LC-ωPBE-D3(BJ)/SMD//B3LYP-D4 predicts that the reaction in which H2SO5 oxidises the Ge–Ge bond of the germanium model fragment Ge(GeH3)(OH)2-GeH3 in an aqueous medium (3 further explicit waters, etchant at 1 mol/L, its parts already together, multistep oxidation) (remark: this method missed its lab check; no saddle was found, so a constrained structure stands in for it) has a free energy of TS1 (Ge–O formation with H transfer) relative to the isolated reactants at 25 °C of 54.7 kJ/mol.
r²SCAN-D4/SMD//B3LYP-D4 predicts that aqueous-phase Si-H bond rupture in the silicon model Si(SiH3)F2-H by H3O⁺-driven acid hydrolysis (3 further explicit waters, etchant at 1 mol/L, associative path) (remark: this method missed its lab check; no saddle was found, so a constrained structure stands in for it; probably too high, as the hydronium must stay beside the bond) has a ΔG of TS1 for Si-O bond formation at 25 °C with respect to the separate reactants of 53.1 kJ/mol.